We ran DFT (r2SCAN) on RhAcLi2H8 in P-3m1 and found that its formation energy is -0.54 eV per atom.
We ran DFT (r2SCAN) on CoRuAl2 in P4/mmm and found that its formation energy is -0.63 eV per atom.
We ran DFT (r2SCAN) on Ta2Zr2C3 in C2/m and found that its formation energy is -0.87 eV per atom.
We ran DFT (r2SCAN) on Zn5Pd2Ba5 in C2/m and found that its formation energy is -0.33 eV per atom.